## BaAl₂Ti₂O₈ in P3̄, #147, neutral V_O defect (3-fold site), 26-atom simulation cell, with respect to the elemental phases
DFT (PBEsol) results
formation enthalpy: 6.1 eV

## VSnPt2Se8 in C2/m, sheet, 2 layers
rVV10 results
conduction band minimum below the vacuum level: 5.1 eV

## Sn4GeSSe9 in Cm
PET-MAD-S 1.6+D3(BJ) (machine-learned potential) results
cell volume per atom: 25 Å³/atom

## (001) BaCa₂Sn surface in Cmcm, #63, 18.0 Å thin film
HSE03+SOC results
computed energy band gap: 0.0 eV

## orthorhombic SiAs2 in Pbam, sheet, 1 layer
HSE06+D3 results
conduction band minimum below the vacuum level: 3.6 eV

## (100) ZrPd₂Cu surface in I4/mmm, #139, 7.9 Å thin film
PET-MAD-S 1.6 (machine-learned potential) results
specific surface energy: 2.0 J/m2

## Sr₂CrNbO₆ in C2/m, #12, neutral V_O defect (5-fold site), 30-atom simulation cell
r2SCAN meta-GGA results
remark: not the ground state
net spin magnetic moment per cell: 9 μ_B
max. atomic spin moment ms: 2.794 μ_B

## β-Cr₂N, W_Cr defect, sublattice concentration 1/18
PET-OMat-S (machine-learned potential) results
substitution energy E_sub: 0.8 eV

## Li₄Sr₄Bi₃Sb in I4mm, #107
DFT (PBEsol) results
remark: doubtful
total (electronic + ionic) dielectric constant: 20

## Mg₂HgZnTe₄ in Pm, #6, neutral V_Mg defect (site 1 of 2), 32-atom simulation cell, with respect to the elemental phases
PET-MAD-S 1.6 (machine-learned potential) results
formation enthalpy: 3.5 eV

## (111) L12-ordered AgCu₃ surface, 6.4 Å thin film
DFT (PBEsol) results
remark: doubtful: the k-mesh, or the interpolation on it, may be too coarse
density of electronic states g(E) within roughly 0.2 eV on either side of the Fermi level: 0.580 states/eV per atom

## Ge3AsP2 in C2/m
rVV10 results
computed energy band gap: 0.3 eV

## Pd3CuGa2 in P4/mmm, (110) surface, 6.6 Å film
DFT-LDA results
remark: doubtful
density of electronic states g(E) within roughly 0.2 eV on either side of the Fermi level: 0.262 states/eV per atom

## (010) Zr₂Ti₃N₅ surface in Immm, #71, 8.8 Å thin film
DFT-LDA results
electron work function: 3.0 eV

## YNbSi in P4/nmm, #129, Ta_Nb defect, sublattice concentration 1/8
DFT-LDA results
density of electronic states g(E) within roughly 0.4 eV on either side of the Fermi level: 0.821 states/eV per atom

## V15Ru in Pm-3m, neutral V vacancy (site 3 of 4), 32-atom cell, Ru-rich
PET-OMat-S (machine-learned potential) results
formation enthalpy: 2.7 eV

## BaMgIn3 in I-4m2, (100) surface, 9.5 Å film
mTASK results
density of electronic states g(E) within roughly 0.2 eV on either side of the Fermi level: 0.344 states/eV per atom

## Mg₂CoZn₃ in R3̄m, #166, neutral Co_Zn defect, 24-atom simulation cell
r2SCAN meta-GGA results
average nearest-neighbor outward relaxation at the defect site: -0.054 angstrom
greatest distance moved by any host atom: 0.086 angstrom

## K₂NbSnO₆ in Fm3̄m, #225, neutral V_Sn defect, 40-atom simulation cell
HSEsol results
density of electronic states g(E) within roughly 0.4 eV on either side of the Fermi level: 0.218 states/eV per atom

## scheelite-type BaWO₄ in I4₁/a, #88, Se_O defect, 6.25% Se substitution
DD-RSH-CAM+SOC results
computed max. energy gap near EF: 5.683 eV
computed gap between the highest occupied and lowest unoccupied levels: 5.683 eV

## YZrZn₂ in Fm3̄m, #225, Sc_Y defect, sublattice concentration 1/8
HSE06 hybrid DFT results
remark: doubtful: it includes the strain energy of another functional's geometry
substitution energy E_sub: -0.2 eV

## ScTaRuFe in F4̄3m, #216
r2SCAN meta-GGA results
remark: doubtful
⟨vF⟩: 3.193 10⁵ m/s

## (010) RbKPt₂O₄ surface in Amm2, #38, 11.8 Å thin film
DFT (PBEsol) results
density of electronic states g(E) within roughly 0.2 eV on either side of the Fermi level: 0.529 states/eV per atom

## (101̄1) Co₂ZnSn₄ surface in R3̄m, #166, 3.6 Å thin film
HISS results
electron work function: 4.2 eV